{"formula": "bare Si(001)-2×1 surface", "case": "reaction SnH4(g) → SnH3* + H* (dissociative adsorption) at the two atoms of one dimer (bare Ge and bare Ge), cell cross-section 2.36 nm² parallel to the surface", "xc": "transition-state theory on rev-vdW-DF2//r²SCAN+rVV10", "remark": "r2SCAN+rVV10 missed its lab check on barriers", "log10 r (r in s⁻¹ per free site), from the gas phase at 1 Torr and 400 °C": 3.9, "log10 r (r in s⁻¹ per free site), from the gas phase at 1 Torr and 600 °C": 3.6, "log10 r (r in s⁻¹ per free site), from the gas phase at 1 Torr and 800 °C": 3.4, "log10 r (r in s⁻¹ per free site), from the gas phase at 1 Torr and 1000 °C": 3.4, "log10 k_ads→TS (k in s⁻¹) at 400 °C": 10.5, "log10 k_ads→TS (k in s⁻¹) at 600 °C": 10.9}
{"formula": "hydroxylated α-cristobalite SiO2(101) with 4.9 single silanols per nm²", "case": "reaction O-Hf(C5H5)(NMe2)2* + H2S → O-Hf(C5H5)(NMe2)(SH)* + HNMe2 (co-reactant's ligand exchange; following O-H* + HfCp(NMe2)3 → O-Hf(C5H5)(NMe2)2* + HNMe2; the grafted Hf is bonded to one O of the surface), cell cross-section 1.63 nm² parallel to the surface", "xc": "transition-state theory on ωB97M-V//r²SCAN+rVV10", "remark": "r2SCAN+rVV10 missed its lab check on barriers; a lower path may exist", "log10 r (r in s⁻¹ per free site), from the gas phase at 1 Torr and 100 °C": -2.0, "log10 r (r in s⁻¹ per free site), from the gas phase at 1 Torr and 200 °C": -1.0, "log10 r (r in s⁻¹ per free site), from the gas phase at 1 Torr and 300 °C": -0.3, "log10 r (r in s⁻¹ per free site), from the gas phase at 1 Torr and 400 °C": 0.2, "log10 k_ads→TS (k in s⁻¹) at 100 °C": 3.5, "log10 k_ads→TS (k in s⁻¹) at 200 °C": 5.4}
{"formula": "silicon (100)-(2×1) with a single chlorine on each dimer atom", "case": "etch step Cl2(g) → Cl (near the surface, with no covalent bond to it) + Cl (on a further Si), with none of the surface's bonds parted (the first reaction of Cl2 near the Si-Ge back bond of (*Ge)SiCl3; once the site has reacted with 2 Cl2; Ge in place of three of the site's Si neighbours), simulation cell with a 1.18 nm² cross-section parallel to the surface", "xc": "transition-state theory on r²SCAN+rVV10", "remark": "this method missed its lab check on barriers; a higher saddle may lie on the way; another bond may react more easily; includes the strain of a crowded layer", "log10 r (r in s⁻¹ per free site) from the gas phase at 1 Torr, 25 °C": -15.8, "log10 r (r in s⁻¹ per free site) from the gas phase at 1 Torr, 250 °C": -7.9, "log10 r (r in s⁻¹ per free site) from the gas phase at 1 Torr, 600 °C": -3.6, "log10 k_ads→TS (s⁻¹) at 25 °C, adsorbed state as reactant": -9.4, "log10 k_ads→TS (s⁻¹) at 250 °C, adsorbed state as reactant": -0.4}
{"formula": "H-passivated Ge(110)", "case": "reaction AsH3(g) + H* → AsH2* + H2(g) (exchange with a surface group; the two bonds swap partners) at a surface Ge atom, cell cross-section 1.36 nm² parallel to the surface", "xc": "transition-state theory on rev-vdW-DF2//r²SCAN+rVV10", "remark": "not checked against measurements", "log10 r (r in s⁻¹ per free site), from the gas phase at 1 Torr and 300 °C": -10.6, "log10 r (r in s⁻¹ per free site), from the gas phase at 1 Torr and 400 °C": -8.6, "log10 r (r in s⁻¹ per free site), from the gas phase at 1 Torr and 500 °C": -7.0}